{"formula": "Ti2ZrMoS8", "sg": "C2/m", "xc": "r2SCAN+rVV10", "volume [Å³/atom]": 20}
{"formula": "ZnRhTi", "sg": "#164", "xc": "PET-MAD-S 1.6 (machine-learned potential)", "volume [Å³/atom]": 14}
{"formula": "SnAl₂Te", "sg": "#122", "xc": "MACE-MPA-0 (machine-learned potential)", "volume [Å³/atom]": 31}
{"formula": "Li₃La₃Sb₄", "sg": "#220", "xc": "MACE-MPA-0 (machine-learned potential)", "volume [Å³/atom]": 26}
{"formula": "Hg₄Cd₂SeS₅", "sg": "#1", "xc": "DFT (PBEsol)", "volume [Å³/atom]": 26}
{"formula": "SnIn₄Te₅", "sg": "#139", "xc": "r2SCAN meta-GGA", "volume [Å³/atom]": 31}
{"formula": "Sc₃C", "sg": "#71", "xc": "r2SCAN meta-GGA", "volume [Å³/atom]": 20}
{"formula": "Al₄Rh₂Ir", "sg": "#65", "xc": "DFT (PBEsol)", "volume [Å³/atom]": 15}
{"formula": "MgY2Zn4", "sg": "C2/m", "xc": "DFT (PBEsol)", "volume [Å³/atom]": 19}
{"formula": "Al₄CuNiPtCo", "sg": "#107", "xc": "MACE-MPA-0 (machine-learned potential)", "volume [Å³/atom]": 13}
{"formula": "TaZrC", "sg": "#12", "xc": "PET-MAD-S 1.6 (machine-learned potential)", "volume [Å³/atom]": 15}
{"formula": "InOsO₄", "sg": "#14", "xc": "MACE-MPA-0 (machine-learned potential)", "volume [Å³/atom]": 12}
{"formula": "TiTaSi", "sg": "P4/nmm", "xc": "DFT (PBEsol)", "volume [Å³/atom]": 15}
{"formula": "GaZnCuS₃", "sg": "#8", "xc": "r2SCAN+D4", "volume [Å³/atom]": 19}
{"formula": "Al₉NiTi₂Pt₃", "sg": "#146", "xc": "r2SCAN meta-GGA", "volume [Å³/atom]": 16}
{"formula": "In₃NiPd", "sg": "#164", "xc": "MACE-MPA-0 (machine-learned potential)", "volume [Å³/atom]": 19}